[r2SCAN with spin–orbit coupling] K3AuO [Pm-3m] (remark: The undoped crystal's own electrons and holes change the coefficient by 10 μV/K or more up to 10¹⁹ per cm³ at 600 K and up to 10²⁰ at 900 K, and the second set's often at heavier doping and lower temperature too. Those values, of which some even have their sign reversed, hang on the gap, and on giving electrons and holes the same relaxation time. r2SCAN usually makes a gap too narrow. HSE06 gives these bands a gap of 1.39 eV): undoped thermopower S at 600 K with relaxation time inversely proportional to the DOS = -526 uV/K, undoped thermopower S at 900 K with relaxation time inversely proportional to the DOS = -354 uV/K
[r2SCAN with spin–orbit coupling] ZrTi2Ni2Pd2As4 [Pm, No. 6] (remark: The undoped crystal's own electrons and holes change the coefficient by 10 μV/K or more up to 10²⁰ per cm³ at 300 K, up to 10²¹ at 600 K and up to 10²¹ at 900 K, and the second set's often at heavier doping and lower temperature too. Those values, of which some even have their sign reversed, hang on the overlap, and on giving electrons and holes the same relaxation time. r2SCAN can close a real gap): undoped thermopower S at 300 K with relaxation time inversely proportional to the DOS = 35 uV/K, undoped thermopower S at 600 K with relaxation time inversely proportional to the DOS = 40 uV/K, undoped thermopower S at 900 K with relaxation time inversely proportional to the DOS = 40 uV/K
[r2SCAN with spin–orbit coupling] Cu4Al [P2_13, No. 198] (remark: The undoped crystal's own electrons and holes change the coefficient by 10 μV/K or more up to 10²¹ per cm³ at 300 K, up to 10²¹ at 600 K and up to 10²¹ at 900 K, and the second set's often at heavier doping and lower temperature too. Those values hang on the overlap, and on giving electrons and holes the same relaxation time. r2SCAN can close a real gap. HSE06 gives these bands no gap): undoped thermopower S at 300 K with relaxation time inversely proportional to the DOS = -24 uV/K, undoped thermopower S at 600 K with relaxation time inversely proportional to the DOS = -34 uV/K, undoped thermopower S at 900 K with relaxation time inversely proportional to the DOS = -39 uV/K
[HSE06 with spin–orbit coupling] CdZnSeS [P3m1, No. 156]: undoped thermopower S at 900 K with relaxation time inversely proportional to the DOS = -862 uV/K
[r2SCAN with spin–orbit coupling] RhP3 [Im-3] (remark: The undoped crystal's own electrons and holes change the coefficient by 10 μV/K or more up to 10²⁰ per cm³ at 300 K, up to 10²⁰ at 600 K and up to 10²⁰ at 900 K, and the second set's often at heavier doping and lower temperature too. Those values, of which some even have their sign reversed, hang on the overlap, and on giving electrons and holes the same relaxation time. r2SCAN can close a real gap. HSE06 gives these bands no gap): undoped thermopower S at 300 K with relaxation time inversely proportional to the DOS = 98 uV/K, undoped thermopower S at 600 K with relaxation time inversely proportional to the DOS = 61 uV/K, undoped thermopower S at 900 K with relaxation time inversely proportional to the DOS = 49 uV/K
[r2SCAN with spin–orbit coupling] TaS5 [P2_1/m, No. 11] (remark: The undoped crystal's own electrons and holes change the coefficient by 10 μV/K or more up to 10²¹ per cm³ at 300 K, up to 10²¹ at 600 K and up to 10²¹ at 900 K, and the second set's often at heavier doping and lower temperature too. Those values, of which some even have their sign reversed, hang on the overlap, and on giving electrons and holes the same relaxation time. r2SCAN can close a real gap. HSE06 gives these bands no gap): undoped thermopower S at 300 K with relaxation time inversely proportional to the DOS = -13 uV/K, undoped thermopower S at 600 K with relaxation time inversely proportional to the DOS = -12 uV/K, undoped thermopower S at 900 K with relaxation time inversely proportional to the DOS = -6 uV/K
[HSE06 with spin–orbit coupling] tetragonal CsAuI3 perovskite [I4/mmm, No. 139]: undoped thermopower S at 600 K with relaxation time inversely proportional to the DOS = -46 uV/K, undoped thermopower S at 900 K with relaxation time inversely proportional to the DOS = -81 uV/K
[r2SCAN with spin–orbit coupling] K2AgBi [Cmcm, No. 63] (remark: The undoped crystal's own electrons and holes change the coefficient by 10 μV/K or more up to 10¹⁸ per cm³ at 900 K, and the second set's often at heavier doping and lower temperature too. Those values hang on the gap, and on giving electrons and holes the same relaxation time. r2SCAN usually makes a gap too narrow. HSE06 gives these bands a gap of 1.12 eV): undoped thermopower S at 600 K with relaxation time inversely proportional to the DOS = -828 uV/K, undoped thermopower S at 900 K with relaxation time inversely proportional to the DOS = -542 uV/K
[r2SCAN with spin–orbit coupling] Hg3Te2S [Cmc2_1, No. 36] (remark: The undoped crystal's own electrons and holes change the coefficient by 10 μV/K or more up to 10¹⁹ per cm³ at 300 K, up to 10²⁰ at 600 K and up to 10²⁰ at 900 K, and the second set's often at heavier doping and lower temperature too. Those values, of which some even have their sign reversed, hang on the gap, and on giving electrons and holes the same relaxation time. r2SCAN usually makes a gap too narrow): undoped thermopower S at 300 K with relaxation time inversely proportional to the DOS = -98 uV/K, undoped thermopower S at 600 K with relaxation time inversely proportional to the DOS = -77 uV/K, undoped thermopower S at 900 K with relaxation time inversely proportional to the DOS = -67 uV/K
[r2SCAN with spin–orbit coupling] LaRh3Si2 [P6/mmm, No. 191] (remark: The undoped crystal's own electrons and holes change the coefficient by 10 μV/K or more up to 10²¹ per cm³ at 300 K, up to 10²¹ at 600 K and up to 10²¹ at 900 K, and the second set's often at heavier doping and lower temperature too. Those values, of which some even have their sign reversed, hang on the overlap, and on giving electrons and holes the same relaxation time): undoped thermopower S at 300 K with relaxation time inversely proportional to the DOS = -10 uV/K, undoped thermopower S at 600 K with relaxation time inversely proportional to the DOS = -17 uV/K, undoped thermopower S at 900 K with relaxation time inversely proportional to the DOS = -21 uV/K
[r2SCAN with spin–orbit coupling] MgZnSn2As4 [I-4] (remark: The undoped crystal's own electrons and holes change the coefficient by 10 μV/K or more up to 10¹⁹ per cm³ at 900 K, and the second set's often at heavier doping and lower temperature too. Those values hang on the gap, and on giving electrons and holes the same relaxation time. r2SCAN usually makes a gap too narrow. HSE06 gives these bands a gap of 0.93 eV): undoped thermopower S at 300 K with relaxation time inversely proportional to the DOS = -944 uV/K, undoped thermopower S at 600 K with relaxation time inversely proportional to the DOS = -456 uV/K, undoped thermopower S at 900 K with relaxation time inversely proportional to the DOS = -294 uV/K
[r2SCAN with spin–orbit coupling] CaYCuTe3 [P2_1/m, No. 11] (remark: The undoped crystal's own electrons and holes change the coefficient by 10 μV/K or more up to 10¹⁸ per cm³ at 600 K and up to 10¹⁹ at 900 K, and the second set's often at heavier doping and lower temperature too. Those values, of which some even have their sign reversed, hang on the gap, and on giving electrons and holes the same relaxation time. r2SCAN usually makes a gap too narrow. HSE06 gives these bands a gap of 0.91 eV): undoped thermopower S at 300 K with relaxation time inversely proportional to the DOS = -229 uV/K, undoped thermopower S at 600 K with relaxation time inversely proportional to the DOS = -283 uV/K, undoped thermopower S at 900 K with relaxation time inversely proportional to the DOS = -250 uV/K
[HSE06 with spin–orbit coupling] SiS (silicon monosulfide) [Cmc2_1, No. 36]: undoped thermopower S at 600 K with relaxation time inversely proportional to the DOS = -239 uV/K, undoped thermopower S at 900 K with relaxation time inversely proportional to the DOS = -188 uV/K
[HSE06 with spin–orbit coupling] AgBi2S3Cl [P2_1/m, No. 11]: undoped thermopower S at 600 K with relaxation time inversely proportional to the DOS = -838 uV/K, undoped thermopower S at 900 K with relaxation time inversely proportional to the DOS = -502 uV/K
[r2SCAN with spin–orbit coupling] Ca2AgScTe4 [P2/m, No. 10] (remark: The undoped crystal's own electrons and holes change the coefficient by 10 μV/K or more up to 10¹⁹ per cm³ at 600 K and up to 10²⁰ at 900 K, and the second set's often at heavier doping and lower temperature too. Those values, of which some even have their sign reversed, hang on the gap, and on giving electrons and holes the same relaxation time. r2SCAN usually makes a gap too narrow. HSE06 gives these bands a gap of 0.77 eV): undoped thermopower S at 300 K with relaxation time inversely proportional to the DOS = 291 uV/K, undoped thermopower S at 600 K with relaxation time inversely proportional to the DOS = 110 uV/K, undoped thermopower S at 900 K with relaxation time inversely proportional to the DOS = 25 uV/K
[r2SCAN with spin–orbit coupling] Ba2TeSe3 [Immm, No. 71] (remark: The undoped crystal's own electrons and holes change the coefficient by 10 μV/K or more up to 10²¹ per cm³ at 300 K, up to 10²¹ at 600 K and up to 10²¹ at 900 K, and the second set's often at heavier doping and lower temperature too. Those values, of which some even have their sign reversed, hang on the overlap, and on giving electrons and holes the same relaxation time. r2SCAN can close a real gap. HSE06 gives these bands no gap): undoped thermopower S at 300 K with relaxation time inversely proportional to the DOS = -5 uV/K, undoped thermopower S at 600 K with relaxation time inversely proportional to the DOS = -11 uV/K, undoped thermopower S at 900 K with relaxation time inversely proportional to the DOS = -22 uV/K